Calculated properties

compound & system & theory & remark & length of the shortest nickel–silicon bond [Å] & d$_{max}$(Ni–Si) [Å] & Ni–C bond length to the adsorbate [Å] \\
\hline
clean NiSi(010) (Pnma setting, b the shortest axis) & surface Ni atom (bonded to 5 Si, and to C of the adsorbate; 0.2 Å above the adsorbate-free surface's top heavy atom) beside reacted Mo(CO)6 (split into C5MoO5 (on Ni and Si) and CO (on Ni)), surface coverage 0.89 nm⁻² & r2SCAN+rVV10 & the thin slab distorts; the surface is metastable, as it has a lower form; other products may be lower & 2.35 & 2.61 & 1.78 \\